a bilayer of α-In2Se3-type In2S3 (fourfold side up) on α-In2Se3-type In2S3 (fourfold side down) sliding from AbBcA BaCcB to AbBcA CbAaC stacking (site letters run upward through the stack, cations lowercase and anions uppercase) was studied in r2SCAN+rVV10 (remark: not checked against measurements), where its magnitude of the electrostatic potential step across a lone α-In2Se3-type In2S3 layer on this lattice equals 1.64 V, its 2D elastic constant C11 of one layer equals 87.1 N/m and its 2D elastic constant C12 of one layer equals 32.7 N/m.